compound	system	method	remark	Fermi level, counted upwards from the conduction band minimum, at which the ion takes two electrons and parts into a neutral O vacancy and a distant ion (charge +1) [eV]
substitutional fluorine impurity (F_O) in amorphous InGaZnO4	at an O site originally bonded to Ga at 1.89 Å, Zn at 1.95 Å, In at 2.12 Å	DD-PBE0	a learned potential made the glass; not checked against measurements; one site in one model	0.38